Simulation summary

When barium palladium zinc silicide (BaPdZnSi) (R3m, no. 160) is calculated with r2SCAN, the D_calc is 5.953 g/cc, the average nearest-neighbor distance ⟨dNN⟩ is 2.708 Å and the mean bond length at the Si site for 6-fold coordination is 2.559 Å.

When CsCaInBr2Cl4 (C2, no. 5) is calculated with PET-OMat-S (machine-learned potential), the incompressibility is 11 GPa.

When intermetallic Rh2Ni3 (Immm, no. 71) is calculated with HSE06 (remark: doubtful: the cell isn't fully relaxed), the average DOS within approximately ±0.2 eV of the Fermi level is 0.430 states/eV per atom, the spin polarisation in the vicinity of the Fermi level is -50.94 % and the maximum local spin moment is 1.111 μB.

When SbNbO4 (Cmc2_1, no. 36) (-0.8% biaxial strain parallel to (001)) is calculated with PET-MAD-S 1.6+D3(BJ) (machine-learned potential), the E_strain is 1.272 meV per atom and the average in-plane normal stress (+ tensile, − compressive) is -1.848 GPa.

We ran r2SCAN on B3 BeTe (+1.5% biaxial strain parallel to (111)) and found that its calculated lowest direct bandgap is 3.894 eV. When unstrained BeTe (F-43m) is measured, the smallest direct gap is 4.2 eV.

When Ag2HgGeS4 (I-42m, no. 121) is calculated with MS2, the calculated band gap is 0.46 eV.

When LiLuSeTe (P3m1, no. 156) is calculated with HSE06, the calculated lowest direct bandgap is 3.623 eV.

We ran PBEsol on In3AsS3 (Cm) (+1.5% uniaxial strain along [001]) and found that its mean atomic volume is 27.8 Å^3/atom.

We ran r2SCAN+D3(BJ)-ATM on MnP-type PtGe (Pnma) (+1.5% biaxial strain in the (001) plane) and found that its average DOS within approximately ±0.2 eV of the Fermi level is 0.223 states/eV per atom, its E_strain is 5.311 meV per atom and its average in-plane normal stress (+ tensile, − compressive) is 3.493 GPa.

When magnesium yttrium oxide (Mg3Y2O6) (R3m, no. 160) is calculated with r2SCAN (remark: without LO-TO splitting), the highest-frequency Γ mode without LO–TO splitting is 711 cm^-1.

We ran PBEsol+DMFT on nickel gallium selenide (NiGa2Se4) (I-4, no. 82) and found that its largest long-lived d-shell local moment in the paramagnetic state is 0.596 μB, its max. instantaneous d moment is 1.086 μB and its quasiparticle mass enhancement 1/Z is 1.715.

We ran r2SCAN on Sr2Ca2Mg2P2BiSb (Cm, no. 8) (remark: without LO-TO splitting) and found that its highest-frequency Γ mode without LO–TO splitting is 304 cm^-1.